Simulation summary

r2SCAN predicts that CaS3O10 in P21/c has a formation energy of -1.71 eV/atom.
r2SCAN gives Y8As3S4 in C2/m a formation energy of -1.94 eV/atom.
r2SCAN gives AlMo4Te4Se4 in F-43m a formation energy of -0.56 eV/atom.
r2SCAN predicts that Ti2Fe3Sn in P63/mmc has a formation energy of -0.18 eV/atom.
r2SCAN gives Ag6Al in R-3 a formation energy of -0.02 eV/atom.
r2SCAN+rVV10 gives C13H18N8 in P-1 a formation energy of -0.07 eV/atom.
r2SCAN predicts that Ag6In3Ga2 in P-1 has a formation energy of 0.02 eV/atom.
r2SCAN gives TiMoGe in Pnma a formation energy of -0.51 eV/atom.
r2SCAN gives U4Ni11Ga20 in C2/m a formation energy of -0.43 eV/atom.
r2SCAN predicts that La2CuTiS5 in Cmc21 has a formation energy of -1.91 eV/atom.
r2SCAN gives LaPtIn in P-62m a formation energy of -1.10 eV/atom.
r2SCAN gives BaSr2Ag in Cmcm a formation energy of -0.12 eV/atom.